Relaxed structures from a DFT study of these cases:
- interstitial C in TaSi2 (P6222)
- a neutral Si vacancy in TaSi2 (P6222)
- C trapped at a vacancy of Si in TaSi2 (P6222)
- a neutral Ta vacancy in TaSi2 (P6222)
- C trapped at a vacancy of Ta in TaSi2 (P6222)
- C migration by the interstitial mechanism in TaSi2 (P6222)

They can include metastable forms, forms that only their symmetry keeps from distorting, and reference structures, such as a clean host or a free molecule. Many lattices were held, and may come from another functional. Learned potentials proposed many of the starting structures, and made any amorphous part.

A supercell (1 C, 108 Si and 54 Ta atoms), relaxed in r2SCAN:
163
Lattice="0 0 13.1182 14.3445 0 0 -7.1723 12.4227 0" pbc="T T T"
C 1.196 2.069 0.704
Si 10.698 0.646 1.097
Si 5.885 0.66 1.097
Ta -1.087 2.066 1.11
Ta 3.479 2.075 1.11
Ta 8.368 2.07 1.101
Si 6.038 3.495 1.097
Si 10.851 3.48 1.097
Si -1.219 4.794 1.095
Si 3.568 4.812 1.08
Si 8.312 4.787 1.095
Ta -3.576 6.203 1.094
Ta 1.202 6.24 1.079
Ta 5.986 6.213 1.091
Si -1.136 7.634 1.096
Si 3.651 7.636 1.092
Si 8.434 7.609 1.095
Si -3.644 8.929 1.096
Si 5.913 8.927 1.092
Si 1.13 8.954 1.095
Ta 8.362 10.324 1.079
Ta -1.204 10.361 1.094
Ta 3.578 10.351 1.091
Si -3.561 11.769 1.095
Si 1.252 11.777 1.095
Si 5.996 11.752 1.08
Si 1.028 0.424 1.317
Si 1.363 3.715 1.315
Ta 7.162 0.007 3.277
Si 4.77 1.313 3.279
Si 9.569 1.309 3.278
Si 7.167 2.832 3.278
Si 11.966 2.827 3.279
Ta 9.574 4.133 3.277
Ta 4.789 4.156 3.289
Si 7.177 5.449 3.282
Si -2.391 5.454 3.286
Si 2.397 5.498 3.292
Si 0 6.983 3.286
Si 4.788 6.973 3.28
Si 9.568 6.967 3.282
Ta -2.39 8.282 3.283
Ta 2.39 8.285 3.28
Ta 7.174 8.278 3.28
Si -4.781 9.58 3.286
Si -0.004 9.596 3.282
Si 4.775 9.591 3.281
Si -2.39 11.109 3.286
Si 2.387 11.114 3.282
Si 7.167 11.065 3.293
Ta 4.775 12.407 3.289
Si -0.04 1.318 3.379
Si 2.431 2.823 3.379
Ta -0.014 4.174 3.357
Ta -4.767 12.389 3.357
Si 13.193 0.634 5.484
Si 3.66 0.651 5.489
Si 8.425 0.655 5.465
Ta 1.196 2.07 5.504
Ta 5.982 2.072 5.468
Ta 10.755 2.069 5.468
Si -1.269 3.49 5.489
Si 3.543 3.506 5.484
Si 8.311 3.485 5.465
Si 1.278 4.807 5.486
Si 6.049 4.798 5.468
Si 10.819 4.796 5.468
Ta -1.19 6.212 5.472
Ta 3.597 6.219 5.472
Ta 8.375 6.207 5.467
Si -3.646 7.626 5.469
Si 1.133 7.639 5.469
Si 5.922 7.625 5.468
Si -1.135 8.938 5.469
Si 3.642 8.938 5.468
Si 8.43 8.924 5.469
Ta 5.967 10.345 5.472
Ta -3.59 10.351 5.472
Ta 1.189 10.357 5.467
Si -6.059 11.756 5.486
Si -1.255 11.768 5.468
Si 3.515 11.766 5.468
Si 1.138 0.634 7.643
Ta 3.603 2.074 7.636
Ta 13.133 2.067 7.636
Si 1.254 3.506 7.643
Si 5.92 0.656 7.654
Si 10.693 0.652 7.654
Ta 8.368 2.07 7.651
Si 6.043 3.489 7.654
Si 10.816 3.485 7.654
Si -1.255 4.798 7.653
Si 3.536 4.809 7.657
Si 8.312 4.793 7.654
Ta -3.581 6.21 7.655
Ta 1.199 6.225 7.651
Ta 5.981 6.21 7.654
Si -1.136 7.628 7.655
Si 3.65 7.633 7.652
Si 8.434 7.621 7.654
Si -3.645 8.935 7.655
Si 1.13 8.943 7.654
Si 5.914 8.931 7.652
Ta 8.365 10.338 7.651
Ta -1.2 10.354 7.655
Ta 3.582 10.353 7.654
Si -3.526 11.765 7.653
Si 1.252 11.771 7.654
Si 6.028 11.755 7.657
Ta 2.387 0.017 9.824
Ta 7.166 0.002 9.844
Si -0.031 1.283 9.76
Si 4.784 1.313 9.837
Si 9.564 1.307 9.841
Si 7.172 2.834 9.841
Si 11.952 2.828 9.837
Si 2.423 2.858 9.76
Ta 0.004 4.124 9.823
Ta 9.57 4.138 9.844
Ta 4.792 4.159 9.838
Si -2.385 5.447 9.841
Si 2.393 5.472 9.833
Si 7.182 5.452 9.84
Si -0.002 6.975 9.837
Si 4.786 6.972 9.834
Si 9.567 6.97 9.84
Ta -2.39 8.282 9.841
Ta 2.39 8.283 9.836
Ta 7.173 8.28 9.836
Si -4.778 9.588 9.837
Si -0.003 9.593 9.84
Si 4.777 9.592 9.834
Si -2.395 11.116 9.841
Si 2.382 11.111 9.84
Si 7.171 11.091 9.833
Ta 4.772 12.404 9.838
Ta 1.196 2.071 11.819
Si 13.219 0.643 12
Si 3.644 0.652 12.01
Si 8.418 0.664 12.029
Ta 5.981 2.071 12.032
Ta 10.755 2.07 12.032
Si -1.252 3.489 12.009
Si 3.517 3.498 12
Si 8.319 3.476 12.029
Si 1.266 4.819 12
Si 6.047 4.795 12.026
Si 10.825 4.795 12.027
Ta -1.196 6.222 12.027
Ta 3.595 6.223 12.02
Ta 8.376 6.204 12.028
Si -3.641 7.622 12.028
Si 1.128 7.642 12.013
Si 5.918 7.626 12.023
Si -1.139 8.941 12.028
Si 3.646 8.937 12.023
Si 8.436 8.922 12.013
Ta -3.584 10.341 12.027
Ta 5.968 10.341 12.02
Ta 1.188 10.359 12.028
Si -6.046 11.744 12
Si -1.261 11.768 12.027
Si 3.516 11.769 12.026

A supercell (1 C, 107 Si and 54 Ta atoms), relaxed in r2SCAN:
162
Lattice="0 0 13.1182 14.3445 0 0 -7.1723 12.4227 0" pbc="T T T"
C 1.212 0.619 0.998
Si 5.908 0.66 1.085
Si 10.702 0.655 1.09
Ta 3.516 2.024 1.088
Ta -1.151 2.066 1.086
Ta 8.369 2.07 1.094
Si 1.249 3.507 1.123
Si 6.043 3.488 1.092
Si 10.835 3.48 1.093
Si -1.255 4.792 1.095
Si 3.524 4.782 1.099
Si 8.305 4.795 1.093
Ta -3.587 6.211 1.093
Ta 1.202 6.21 1.095
Ta 5.977 6.212 1.091
Si -1.131 7.627 1.093
Si 3.65 7.628 1.094
Si 8.432 7.641 1.093
Si -3.649 8.938 1.09
Si 1.137 8.938 1.093
Si 5.919 8.941 1.095
Ta -5.956 10.4 1.101
Ta -1.191 10.355 1.091
Ta 3.593 10.356 1.093
Si -3.503 11.748 1.063
Si 1.26 11.769 1.092
Si 6.082 11.795 1.094
Ta 2.336 0.035 3.14
Ta 7.164 0.004 3.275
Ta 11.955 0.002 3.272
Si 0.005 1.31 3.265
Si 4.771 1.314 3.265
Si 9.563 1.309 3.278
Si 2.382 2.841 3.279
Si 7.167 2.831 3.277
Si 11.958 2.824 3.271
Ta -0.006 4.143 3.291
Ta 4.78 4.139 3.28
Ta 9.564 4.136 3.277
Si -2.393 5.451 3.282
Si 2.392 5.455 3.282
Si 7.171 5.45 3.279
Si -0.002 6.972 3.28
Si 4.782 6.969 3.281
Si 9.56 6.972 3.278
Ta -2.394 8.279 3.276
Ta 2.391 8.284 3.281
Ta 7.171 8.282 3.279
Si -4.784 9.592 3.271
Si -0.005 9.594 3.28
Si 4.785 9.594 3.278
Si -2.408 11.118 3.273
Si 2.39 11.115 3.279
Si 7.165 11.118 3.273
Si 3.615 0.654 5.428
Si -6.012 11.774 5.441
Si 8.425 0.655 5.463
Si 13.212 0.666 5.455
Ta 1.191 2.074 5.464
Ta 5.965 2.068 5.46
Ta 10.755 2.071 5.466
Si -1.259 3.482 5.469
Si 3.524 3.484 5.468
Si 8.304 3.485 5.465
Si 1.251 4.797 5.473
Si 6.035 4.796 5.466
Si 10.814 4.795 5.466
Ta -1.199 6.213 5.467
Ta 3.584 6.212 5.47
Ta 8.365 6.211 5.466
Si -3.648 7.627 5.464
Si 1.135 7.627 5.467
Si 5.917 7.628 5.466
Si -1.141 8.939 5.463
Si 3.647 8.939 5.466
Si 8.429 8.94 5.461
Ta -3.592 10.354 5.46
Ta 1.193 10.353 5.464
Ta 5.985 10.358 5.463
Si -1.266 11.769 5.459
Si 3.527 11.77 5.465
Si 5.909 0.655 7.646
Ta -5.979 10.356 7.645
Ta -1.197 10.353 7.648
Si -3.529 11.772 7.649
Si 1.257 11.768 7.649
Si 1.133 0.653 7.654
Si 10.7 0.655 7.651
Ta -1.191 2.069 7.657
Ta 3.579 2.066 7.651
Ta 8.365 2.069 7.65
Si 1.259 3.483 7.658
Si 6.034 3.484 7.651
Si 10.821 3.486 7.653
Si -1.257 4.794 7.655
Si 3.522 4.791 7.656
Si 8.304 4.795 7.652
Ta -3.586 6.212 7.652
Ta 1.196 6.21 7.656
Ta 5.974 6.21 7.653
Si -1.133 7.628 7.652
Si 3.648 7.628 7.655
Si 8.427 7.629 7.651
Si -3.651 8.939 7.65
Si 1.135 8.937 7.652
Si 5.918 8.939 7.654
Ta 3.591 10.355 7.652
Si 6.045 11.771 7.655
Ta 7.173 -0.001 9.834
Ta 11.962 0.005 9.844
Si 4.781 1.31 9.835
Si 9.564 1.309 9.838
Si 7.172 2.832 9.838
Si 11.956 2.832 9.844
Ta -0.003 4.137 9.844
Ta 4.774 4.132 9.844
Ta 9.561 4.14 9.84
Si 2.388 5.443 9.845
Si 7.17 5.449 9.84
Si -2.392 5.45 9.841
Si -0.001 6.969 9.842
Si 4.78 6.972 9.841
Si 9.56 6.973 9.839
Ta -2.392 8.281 9.839
Ta 2.391 8.281 9.841
Ta 7.172 8.283 9.842
Si -4.788 9.595 9.839
Si 0.001 9.591 9.837
Si 4.785 9.593 9.842
Si -2.392 11.111 9.833
Si 2.393 11.115 9.838
Si 0.016 1.328 9.863
Si 2.375 2.806 9.872
Si 7.185 11.115 9.852
Ta -4.783 12.419 9.852
Si 3.67 0.64 12.018
Si 8.427 0.657 12.023
Si 13.205 0.65 12.03
Ta 5.978 2.071 12.023
Ta 10.759 2.069 12.026
Si -1.255 3.485 12.034
Si 3.525 3.474 12.038
Si 8.308 3.485 12.025
Si 1.251 4.781 12.03
Si 6.035 4.793 12.027
Si 10.817 4.794 12.027
Ta -1.2 6.211 12.027
Ta 3.586 6.201 12.03
Ta 8.366 6.216 12.028
Si -3.646 7.624 12.024
Si 1.136 7.621 12.025
Si 5.918 7.628 12.028
Si -1.135 8.935 12.024
Si 3.648 8.937 12.026
Si 8.426 8.947 12.037
Ta -3.582 10.346 12.016
Ta 1.199 10.351 12.024
Ta 5.983 10.355 12.034
Si -1.245 11.764 12.023
Si 3.53 11.768 12.027
Si -6.03 11.799 12.082
Ta 1.202 2.006 12.162

A supercell (1 C, 107 Si and 54 Ta atoms), relaxed in r2SCAN:
162
Lattice="0 0 13.1182 14.3445 0 0 -7.1723 12.4227 0" pbc="T T T"
Si 5.905 0.641 1.096
Si 10.699 0.651 1.087
Ta -1.151 2.066 1.087
Ta 3.648 2.104 1.104
Ta 8.37 2.069 1.092
Si 1.276 3.371 1.12
Si 6.043 3.482 1.094
Si 10.851 3.472 1.096
Si -1.241 4.788 1.094
Si 3.515 4.792 1.094
Si 8.314 4.793 1.093
Ta -3.582 6.211 1.088
Ta 1.193 6.2 1.093
Ta 5.975 6.206 1.091
Si -1.135 7.628 1.091
Si 3.643 7.621 1.094
Si 8.429 7.631 1.091
Si -3.659 8.948 1.096
Si 1.129 8.933 1.092
Si 5.919 8.918 1.091
Ta 8.345 10.344 1.095
Ta -1.21 10.352 1.092
Ta 3.591 10.354 1.087
Si -3.635 11.837 1.093
Si 1.255 11.768 1.09
Si 6.008 11.606 1.243
Si 0.061 1.312 3.237
Ta 11.949 0.013 3.285
Si 4.79 1.304 3.288
Si 9.565 1.31 3.278
Si 2.38 2.769 3.27
Si 7.176 2.825 3.282
Si 11.982 2.82 3.273
Ta 0.005 4.145 3.277
Ta 4.782 4.135 3.274
Ta 9.572 4.133 3.275
Si -2.384 5.447 3.278
Si 2.392 5.439 3.279
Si 7.178 5.445 3.278
Si 0 6.974 3.281
Si 4.784 6.966 3.277
Si 9.565 6.971 3.277
Ta -2.392 8.286 3.275
Ta 2.392 8.28 3.277
Ta 7.177 8.28 3.279
Si -4.781 9.592 3.276
Si 0.001 9.597 3.276
Si 4.782 9.581 3.28
Si -2.402 11.126 3.266
Si 2.399 11.118 3.277
Si 7.225 11.142 3.294
Ta -4.773 12.412 3.331
Ta 0.009 12.418 3.279
Si 13.233 0.676 5.433
Si 3.645 0.663 5.47
Si 8.429 0.657 5.465
Ta 1.198 2.077 5.479
Ta 5.981 2.071 5.469
Ta 10.763 2.071 5.458
Si -1.249 3.49 5.463
Si 3.521 3.483 5.46
Si 8.31 3.487 5.463
Si 1.26 4.798 5.466
Si 6.035 4.795 5.465
Si 10.823 4.797 5.461
Ta -1.194 6.215 5.468
Ta 3.586 6.215 5.466
Ta 8.369 6.212 5.464
Si -3.646 7.626 5.462
Si 1.136 7.628 5.465
Si 5.917 7.625 5.464
Si -1.136 8.942 5.465
Si 3.647 8.939 5.466
Si 8.429 8.938 5.466
Ta -3.586 10.36 5.461
Ta 1.197 10.354 5.463
Ta 5.981 10.354 5.451
Si -6.028 11.777 5.48
Si -1.256 11.767 5.464
Si 3.531 11.765 5.468
Si 1.13 0.649 7.638
Si 10.692 0.658 7.639
Ta -1.196 2.072 7.647
Si 10.816 3.489 7.643
Si -1.255 4.796 7.647
Si 8.428 7.626 7.649
Si -3.646 8.939 7.648
Si 5.916 8.939 7.645
Si -3.524 11.767 7.649
Si 6.038 11.777 7.626
Si 5.912 0.657 7.655
Ta 3.582 2.072 7.659
Ta 8.366 2.072 7.651
Si 1.258 3.491 7.656
Si 6.035 3.486 7.654
Si 3.524 4.797 7.654
Si 8.303 4.797 7.651
Ta -3.586 6.213 7.652
Ta 1.194 6.213 7.653
Ta 5.978 6.213 7.652
Si -1.135 7.628 7.651
Si 3.648 7.628 7.652
Si 1.132 8.938 7.652
Ta -1.199 10.352 7.655
Ta 3.587 10.353 7.65
Ta 8.365 10.351 7.654
Si 1.254 11.768 7.65
Ta 2.379 0.018 9.834
Si 0.017 1.32 9.809
Si 4.771 1.308 9.85
Si 9.559 1.301 9.834
Si 2.376 2.828 9.85
Si 7.168 2.828 9.842
Si 11.946 2.848 9.822
Ta 0.004 4.144 9.84
Ta 4.775 4.137 9.844
Ta 9.562 4.138 9.836
Si 7.169 5.447 9.839
Si -2.392 5.455 9.837
Si 2.385 5.452 9.845
Si -0.001 6.974 9.839
Si 4.78 6.968 9.838
Si 9.56 6.97 9.838
Ta -2.394 8.283 9.837
Ta 2.39 8.282 9.839
Ta 7.167 8.281 9.838
Si -4.777 9.58 9.834
Si -0.004 9.591 9.839
Si 4.783 9.585 9.839
Si -2.398 11.122 9.843
Si 2.381 11.108 9.834
Si 7.153 11.108 9.818
Ta -0.004 12.421 9.842
Ta 4.767 12.397 9.812
Si 13.091 0.87 11.85
Si -5.929 11.622 11.94
Si 8.419 0.656 12.024
Ta 1.146 2.057 12.021
Ta 5.967 2.071 12.031
Ta 10.754 2.07 12.019
Si -1.254 3.509 12.021
Si 3.506 3.486 12.025
Si 8.305 3.486 12.024
Si 1.26 4.771 12.04
Si 6.033 4.798 12.023
Si 10.813 4.798 12.024
Ta -1.198 6.213 12.025
Ta 3.585 6.212 12.027
Ta 8.37 6.207 12.025
Si -3.641 7.624 12.025
Si 1.136 7.624 12.027
Si 5.915 7.629 12.023
Si -1.139 8.94 12.023
Si 3.658 8.939 12.019
Si 8.424 8.921 12.021
Ta -3.581 10.354 12.029
Ta 1.187 10.353 12.025
Ta 5.989 10.356 12.014
Si -1.261 11.77 12.028
Si 3.522 11.764 12.017
Si 3.595 0.682 12.053
C -0.029 0.065 13.091

A supercell (1 C, 108 Si and 53 Ta atoms), relaxed in r2SCAN:
162
Lattice="0 0 13.1182 14.3445 0 0 -7.1723 12.4227 0" pbc="T T T"
Si 5.893 0.606 1.104
Si 1.227 0.656 1.137
Si 10.708 0.651 1.09
Ta -1.172 2.066 1.11
Ta 3.588 2.104 1.053
Ta 8.374 2.063 1.1
Si 1.263 3.481 1.099
Si 6.035 3.471 1.101
Si 10.832 3.48 1.099
Si -1.252 4.797 1.093
Si 3.523 4.799 1.099
Si 8.31 4.789 1.096
Ta -3.582 6.205 1.091
Ta 1.193 6.217 1.09
Ta 5.98 6.204 1.096
Si -1.14 7.625 1.09
Si 3.653 7.626 1.089
Si 8.435 7.616 1.094
Si 1.136 8.934 1.083
Si 5.922 8.936 1.093
Si -3.639 8.979 1.093
Ta -1.2 10.335 1.092
Ta 3.595 10.35 1.087
Ta 8.349 10.33 1.066
Si 1.267 11.761 1.087
Si 6.043 11.76 1.092
Si -3.892 11.88 1.615
Ta 7.241 0.004 3.287
Si 4.801 1.25 3.25
Si 0.066 1.254 3.3
Si 9.586 1.31 3.29
Si 2.384 2.814 3.281
Si 7.175 2.822 3.288
Si 11.976 2.822 3.292
Ta 4.774 4.145 3.287
Ta 9.565 4.14 3.284
Ta 0 4.152 3.277
Si 2.393 5.43 3.278
Si 7.17 5.443 3.283
Si -2.386 5.451 3.282
Si 0.003 6.967 3.281
Si 4.786 6.965 3.279
Si 9.563 6.979 3.277
Ta -2.386 8.278 3.275
Ta 2.403 8.272 3.278
Ta 7.166 8.257 3.282
Si -4.827 9.547 3.262
Si 0.062 9.563 3.264
Si 4.806 9.598 3.271
Si 2.415 11.115 3.275
Si 7.237 11.156 3.273
Ta 4.808 12.42 3.283
Si -2.125 10.988 3.361
C -3.591 12.123 3.499
Si 3.372 0.639 5.228
Ta 5.939 2.062 5.449
Ta -3.61 10.413 5.396
Si -5.974 11.788 5.428
Si 8.441 0.664 5.478
Si 13.205 0.666 5.476
Ta 1.183 2.09 5.496
Ta 10.765 2.077 5.476
Si -1.251 3.491 5.468
Si 3.522 3.477 5.466
Si 8.296 3.478 5.468
Si 1.257 4.806 5.466
Si 6.028 4.795 5.47
Si 10.816 4.801 5.467
Ta -1.198 6.226 5.469
Ta 3.59 6.217 5.464
Ta 8.371 6.209 5.468
Si 1.144 7.63 5.466
Si 5.921 7.626 5.467
Si -3.654 7.654 5.458
Si 3.661 8.942 5.462
Si -1.12 8.953 5.465
Si 8.41 8.962 5.458
Ta 1.21 10.358 5.466
Ta 5.986 10.36 5.457
Si -1.216 11.791 5.505
Si 3.538 11.773 5.473
Si 1.124 0.651 7.648
Si 6.035 3.478 7.65
Si 3.522 4.799 7.646
Ta -3.583 6.226 7.643
Si 8.43 7.636 7.648
Si 5.92 8.947 7.649
Si -3.522 11.801 7.613
Si 5.886 0.672 7.656
Si 10.697 0.658 7.658
Ta 3.591 2.074 7.655
Ta 8.364 2.071 7.659
Ta 13.143 2.077 7.661
Si 1.259 3.493 7.661
Si 10.82 3.495 7.655
Si -1.258 4.803 7.652
Si 8.304 4.796 7.652
Ta 1.19 6.219 7.653
Ta 5.979 6.216 7.652
Si -1.138 7.638 7.652
Si 3.65 7.629 7.652
Si 1.137 8.942 7.653
Si -3.651 8.97 7.651
Ta -1.187 10.358 7.659
Ta 3.589 10.355 7.651
Ta 8.357 10.356 7.657
Si 1.256 11.77 7.658
Si 6.044 11.769 7.654
Ta 2.387 0.004 9.829
Ta 11.954 0.004 9.844
Si 0.005 1.308 9.835
Si 9.56 1.31 9.844
Si 2.389 2.825 9.835
Si 7.166 2.827 9.845
Si 11.952 2.836 9.847
Ta -0.006 4.147 9.838
Ta 4.776 4.14 9.834
Ta 9.557 4.144 9.841
Si 2.39 5.449 9.838
Si 7.17 5.449 9.839
Si -2.394 5.457 9.837
Si -0.003 6.978 9.839
Si 4.783 6.973 9.838
Si 9.565 6.981 9.838
Ta -2.401 8.29 9.84
Ta 2.389 8.282 9.839
Ta 7.172 8.285 9.839
Si -4.78 9.608 9.845
Si -0.004 9.596 9.838
Si 4.784 9.593 9.836
Si -2.414 11.116 9.831
Si 2.393 11.116 9.84
Si 7.18 11.122 9.848
Ta -0.009 12.421 9.845
Si 4.755 1.309 9.865
Si 8.425 0.654 12.03
Si 13.222 0.658 12.03
Ta 1.19 2.073 12.022
Ta 5.977 2.063 12.038
Ta 10.766 2.068 12.028
Si -1.248 3.477 12.031
Si 3.523 3.482 12.016
Si 8.306 3.478 12.028
Si 1.254 4.798 12.027
Si 6.034 4.789 12.025
Si 10.819 4.795 12.026
Ta -1.194 6.208 12.025
Ta 3.587 6.213 12.023
Ta 8.367 6.202 12.023
Si -3.648 7.631 12.035
Si 1.134 7.625 12.02
Si 5.922 7.621 12.024
Si -1.136 8.941 12.018
Si 3.651 8.937 12.022
Si 8.432 8.934 12.018
Ta -3.583 10.359 12.024
Ta 1.192 10.355 12.02
Ta 5.978 10.351 12.02
Si -6.017 11.779 12.038
Si -1.294 11.758 12.041
Si 3.527 11.765 12.024
Si 3.635 0.62 12.056

A supercell (1 C, 108 Si and 53 Ta atoms), relaxed in r2SCAN:
162
Lattice="0 0 13.1182 14.3445 0 0 -7.1723 12.4227 0" pbc="T T T"
Ta 3.611 2.095 1.047
Si 1.356 0.613 1.126
Si 5.923 0.661 1.08
Si 10.697 0.652 1.094
Ta -1.189 2.063 1.098
Ta 8.376 2.069 1.091
Si 1.281 3.498 1.08
Si 6.04 3.487 1.09
Si 10.831 3.481 1.096
Si -1.256 4.789 1.09
Si 3.535 4.806 1.094
Si 8.31 4.799 1.092
Ta 1.195 6.214 1.092
Ta 5.976 6.216 1.09
Ta 10.758 6.207 1.098
Si -1.14 7.624 1.09
Si 3.64 7.63 1.093
Si 8.433 7.633 1.099
Si -3.649 8.944 1.098
Si 1.116 8.94 1.096
Si 5.912 8.934 1.088
Ta -5.957 10.353 1.063
Ta -1.218 10.359 1.101
Ta 3.583 10.36 1.096
Si 1.249 11.767 1.086
Si 6.021 11.787 1.068
Si -3.64 11.787 1.173
Si 0.325 1.503 3.086
Si 7.076 10.964 3.137
Si 4.73 1.262 3.243
Ta 7.154 -0.001 3.281
Si 9.568 1.293 3.274
Si 2.444 2.831 3.285
Si 7.16 2.823 3.27
Si 11.969 2.818 3.282
Ta 0 4.15 3.272
Ta 9.563 4.144 3.278
Ta 4.79 4.155 3.284
Si -2.387 5.45 3.28
Si 2.391 5.446 3.276
Si 7.171 5.46 3.279
Si -0.006 6.966 3.279
Si 4.783 6.963 3.278
Si 9.562 6.993 3.28
Ta -2.389 8.264 3.275
Ta 2.382 8.274 3.279
Ta 7.169 8.275 3.29
Si -4.773 9.634 3.278
Si -0.025 9.598 3.284
Si 4.758 9.576 3.281
Si 2.381 11.111 3.279
Si -2.447 11.168 3.297
Ta 4.78 12.39 3.267
C 0.028 0.088 4.382
Si 3.563 0.671 5.376
Si 8.41 0.654 5.471
Ta 1.222 2.067 5.497
Ta 5.962 2.067 5.45
Ta 10.757 2.06 5.462
Si -1.247 3.478 5.463
Si 3.528 3.485 5.47
Si 8.3 3.479 5.461
Si 1.263 4.785 5.465
Si 6.038 4.801 5.467
Si 10.815 4.791 5.466
Ta -1.203 6.211 5.469
Ta 3.587 6.21 5.458
Ta 8.372 6.203 5.467
Si -3.647 7.621 5.462
Si 1.131 7.622 5.468
Si 5.912 7.641 5.473
Si -1.141 8.937 5.466
Si 3.639 8.932 5.469
Si 8.437 8.939 5.46
Ta -3.578 10.341 5.484
Ta 1.185 10.348 5.468
Ta 5.95 10.349 5.48
Si 3.499 11.74 5.467
Si -5.691 11.814 5.505
Si -1.248 11.758 5.472
Si 12.962 0.609 5.623
Si 5.907 0.661 7.648
Ta 3.594 2.075 7.648
Ta 8.364 2.066 7.65
Si 6.037 3.481 7.646
Ta 10.758 6.208 7.647
Si 8.425 7.626 7.647
Ta 8.347 10.355 7.637
Si -3.506 11.792 7.643
Si 10.676 0.644 7.664
Si 1.132 0.66 7.666
Ta -1.182 2.078 7.667
Si 1.269 3.489 7.652
Si 10.827 3.481 7.651
Si -1.256 4.794 7.65
Si 3.527 4.8 7.65
Si 8.308 4.793 7.652
Ta 1.19 6.206 7.651
Ta 5.976 6.211 7.652
Si -1.141 7.625 7.652
Si 3.642 7.621 7.651
Si -3.655 8.936 7.657
Si 1.125 8.93 7.652
Si 5.902 8.932 7.652
Ta 3.58 10.342 7.655
Ta -1.198 10.352 7.658
Si 6.048 11.731 7.684
Si 1.25 11.761 7.654
Ta 2.39 0.001 9.832
Ta 7.17 -0.001 9.837
Si 0.008 1.308 9.848
Si 4.776 1.31 9.842
Si 9.562 1.314 9.844
Si 2.392 2.825 9.84
Si 7.174 2.834 9.835
Si 11.95 2.83 9.843
Ta 0.001 4.136 9.833
Ta 4.785 4.142 9.835
Ta 9.565 4.138 9.838
Si -2.39 5.449 9.838
Si 2.393 5.448 9.836
Si 7.174 5.452 9.837
Si -0.005 6.973 9.838
Si 4.78 6.973 9.837
Si 9.562 6.975 9.837
Ta -2.395 8.284 9.837
Ta 2.388 8.282 9.838
Ta 7.171 8.285 9.836
Si -4.78 9.601 9.836
Si -0.002 9.589 9.84
Si 4.779 9.589 9.842
Si -2.401 11.114 9.836
Si 2.386 11.11 9.841
Ta 4.784 12.419 9.839
Si 7.187 11.107 9.856
Si 3.659 0.639 12.023
Si 8.428 0.654 12.023
Si 13.228 0.662 12.021
Ta 1.202 2.067 12.035
Ta 5.978 2.076 12.017
Ta 10.767 2.067 12.028
Si -1.249 3.482 12.025
Si 3.526 3.494 12.012
Si 8.307 3.487 12.023
Si 1.253 4.802 12.019
Si 6.038 4.8 12.022
Si 10.82 4.795 12.025
Ta -1.195 6.208 12.025
Ta 3.587 6.219 12.023
Ta 8.366 6.215 12.025
Si -3.645 7.626 12.029
Si 1.133 7.628 12.024
Si 5.919 7.63 12.02
Si -1.145 8.943 12.028
Si 3.643 8.939 12.024
Si 8.431 8.937 12.019
Ta -3.583 10.355 12.027
Ta 1.187 10.353 12.026
Ta 5.971 10.357 12.027
Si -6.04 11.775 12.019
Si -1.267 11.766 12.025
Si 3.523 11.766 12.023
